DFT results

According to r2SCAN+rVV10 shifted to the HSE06 gap, MoAgBrCl6 (space group P1) has a n at 589 nm along the indicatrix axis 51° from the crystallographic c axis of 0.35, a RI at 589 nm (vibration direction 54° from b) of 2.25 and a RI at 589 nm (vibration direction 36° from b) of 2.73.
At the r2SCAN shifted to the HSE06 gap level, AgBiGe2S6 (space group C2/c) shows a n at 589 nm along the indicatrix axis 47° from the crystallographic c axis of 3.14, a refractive index n_b at 589 nm of 3.32 and a n(589 nm) at 31° from the a axis of 3.34.